When the Cd-Ag compound CdAg2 (Fd-3m, No. 227) is calculated with MACE-MPA-0 (machine-learned potential), the volume per atom is 20.4 Å³/atom.

We ran revTPSS on the Fe-Pd-Pt compound FePdPt2 (P4/mmm, No. 123) (remark: not the ground state) and found that its DOS near EF (about ±0.2 eV) is 0.937 states/eV per atom, its Fermi velocity averaged over the Fermi surface is 3.245 10⁵ m/s, its spin polarization P close to the Fermi level is -36.46 % and its largest single-site spin moment (m_max) is 3.265 μB.

When PbVCO (P3m1) is calculated with r2SCAN, the total density of states (TDOS) at EF is 0.168 states/eV per atom and the Fermi velocity averaged over the Fermi surface is 6.238 10⁵ m/s.

We ran rSCAN on CdAl4O7 (C2/c) (+1.2% uniaxial strain along [100]) (remark: doubtful) and found that its direction-averaged hole mass mh (harmonic mean) is 1.603 mₑ.

We ran PBE on Ga8As5Sb3 (Cm, No. 8) (uniaxial [001] strain of +1.5%) and found that its volume per atom is 26.3 Å³/atom.

We ran TPSS on cesium lead oxide (Cs2PbO3) (Cmc2_1, No. 36) (2 GPa) and found that its volume per atom is 22.2 Å³/atom.

We ran LDA on GeSnBr2I2 (R3m) and found that its formation energy is -0.97 eV/atom.

When barium mercury iron sulfide (Ba2HgFeS4) (P4/mmm, No. 123) (+1% (110) biaxial strain) is calculated with HSEsol, the largest single-site spin moment (m_max) is 3.280 μB.

We ran SevenNet-l3i5 (machine-learned potential) on the Ag-In compound AgIn4 (P-6m2, No. 187) and found that its volume per atom is 25.4 Å³/atom.

We ran BLYP on TiMo2SnS8 (C2/m) (+1.6% biaxial strain in the (001) plane, other dimensions held) and found that its DOS near EF (about ±0.4 eV) is 0.528 states/eV per atom.

We ran PBEsol on BaCo2PAs (I4mm) and found that its volume per atom is 18.1 Å³/atom.

When Ge2ZnO3 (C2/m, No. 12) is calculated with LAK, the formation energy is -1.31 eV/atom.